r²SCAN predicts that the v_N× defect in zincblende ScN (#216) (32-atom cell, N-rich growth conditions) has a formation energy of 4.74 eV. GGA-PBE predicts that the H_i× defect in W (#229) (32-atom supercell, referenced to the pure elements) (remark: doubtful) has a formation energy of 0.92 eV.